First-principles data

Formula & System & Functional & Remark & Initial-state contribution to the defect-induced Si 2p binding-energy shift ΔE$_{B}$, averaged over 3 atoms at a distance of 3.8 Å from the defect center [eV] & Initial-state contribution to the defect-induced Si 2p binding-energy shift ΔE$_{B}$, averaged over 5 atoms at a distance of 3.9 Å from the defect center [eV] & Defect-induced Si 2p core-level binding-energy shift without final-state effects, for an individual atom 4.3 Å from the defect centre [eV] \\
\hline
SiO$_{2}$ layer on the (110) surface of silicon & Si vacancy (charge 0; 6.7 Å into the Si from the interface; nearest its centre are Si at 2.0 Å, Si at 2.0 Å and Si at 2.1 Å) in a stack & PBEsol on HSE06 geometries & atoms' shifts narrowly missed their lab check; one small model of the interface & -0.05 & -0.08 & -0.04 \\